DFT results

compound  space group  theory  remark  ΔH<sub>f</sub> [eV atom⁻¹]
Ag<sub>2</sub>MgSr  R-3m, #166  HSE06  -  -0.23
NSY<sub>2</sub>  P6<sub>3</sub>/mmc, #194  r2SCAN-L  doubtful: it includes the strain energy of another functional's geometry  -2.04